We ran optB86b-vdW on 2L-PtS<sub>2</sub> (antiparallel, AbC AcB → AbC BaC sliding) (out-of-plane pressure of 2 GPa, stacking labeled bottom to top, anions in uppercase) (remark: not checked against measurements) and found that its peak interlayer shear stress is 952 MPa.
We ran RPBE on r2SCAN geometries on Zn at an interstitial site (Zn<sub>i</sub>) in Nb<sub>2</sub>N (No. 162) (remark: not checked against measurements; it pushes an atom of N off its site) and found that its solution energy (against bulk Zn) is 4.68 eV.
We ran BEEF-vdW on rescaled rev-vdW-DF2 geometries on outward diffusion of C at the W(100) surface (1.2 C atoms/nm², from its most stable site 2.15 to 4.3 Å deep to that up to 2.15 Å deep) (remark: not checked against measurements; not the effective barrier, as the route passes a lower minimum that would trap the atom) and found that its energy of the saddle point relative to the starting site (without zero-point energy) is 1.74 eV.
When an O atom (neighbours In at 2.01 Å (which has 5 O), In at 2.11 Å (5 O), In at 2.19 Å (5 O); 2.63 Å from the defect) at an O vacancy (charge +2; the missing O was bonded to 3 In and 1 Ga; nearest metals In at 2.3 Å, In at 2.4 Å, Ga at 2.4 Å, In at 2.5 Å and Ga at 3.7 Å) in a-In–Ga–Zn–O with cation ratio In:Ga:Zn = 3:2:1 (1 eV smearing, energy calibration from the experimental ZnO peak position) is calculated with r2SCAN with half a core hole (remark: such values missed their lab check; a learned potential made the glass), the onset of the O K-edge absorption (where the cross-section reaches 0.25 Mb) is 530.40 eV, the centroid of the O K-edge absorption (over 528 to 548 eV) is 538.35 eV, the peak energy of the O K-edge absorption (1st of 2 peaks) is 532.8 eV and the peak energy of the O K-edge absorption (2nd of 2 peaks) is 539.7 eV.